Computed values

Formula; Space group; Method; Energy above hull [meV/atom]; Cohesive energy [eV/atom]; Density [g/cm³]; Formation energy with spin-orbit coupling [eV/atom]
Na3ScSb2Se6; C2/m; r2SCAN+rVV10; 16; 3.55; 4.70; -1.095